Within r2SCAN, ordered AlAs0.5Sb0.5 (space group P3m1, No. 156) is found to have a harmonic mean of the directional hole effective masses of 0.266 m₀.

Within PBEsol, AgAuPt2 (space group P2/m, No. 10) is found to have an average DOS within approximately ±0.2 eV of the Fermi level of 0.492 states/eV per atom.

CdSiNSb (space group P3m1, No. 156) (under uniaxial strain of +1.5% in the [1-100] direction) was studied in r2SCAN (remark: without LO-TO splitting), where its highest phonon wavenumber at q = 0 (without LO–TO splitting) equals 879 cm-1.

Within CHGNet 0.3.0 (machine-learned potential), Ni4SiGeO8 (space group F-43m, No. 216) (biaxially strained by -4.5% in the (001) plane, cell otherwise fixed) is found to have an energy difference ΔE with respect to the unstrained lattice of 59.52 meV per atom and a half-trace of the in-plane stress tensor (compression negative) of -25.37 GPa.